Simulation summary

GdAl3 (P63/mmc)
functional: r²SCAN
average energy of a set of vacancies: 1.80 eV

monoclinic SnBa15O4F24 (Cm, #8)
functional: PBE0
magnetic moment: 0.00 μB/atom

orthorhombic AlSiCN (Pmn21, #31)
functional: RPA on RPBE's orbitals, for r²SCAN's lowest face
RPA surface energy: 2.40 J m-2

orthorhombic Al2NiEr (Cmcm, #63)
functional: r²SCAN
ΔEf: -0.69 eV per atom